Calculated properties

With r2SCAN+U, we obtain for barium iron molybdenum oxide [No. 71] a c-axis hole mass mh,c of 2.0 m0, a hole eff. mass (a direction) of 4.2 m0 and a mh* along b of 6.3 m0.
With r2SCAN+rVV10, we obtain for AgMgSnSe4 [No. 74] an Ag 4d partial density of states at the Fermi level per eV per Ag atom of 0.35, a Sn 5s partial density of states at the Fermi level per eV per Sn atom of 0.016, a Sn 5p partial density of states at the Fermi level per eV per Sn atom of 0.033 and a Se 4p partial density of states at the Fermi level per eV per Se atom of 0.47.
Calculations on Pd5PtAs [No. 123] with r2SCAN yield a number of electrons in occupied 4p states per As atom of 3.3 and a normalized first moment of the occupied As 4p projected density of states about EF of -5.26 eV.
With r2SCAN, we obtain for SrCaZn2Sn2 [No. 164] an average QTAIM charge of Sr of 1.40 e, an average QTAIM charge of Ca of 1.41 e, an average QTAIM charge of Zn of -0.24 e and an average QTAIM charge of Sn of -1.17 e.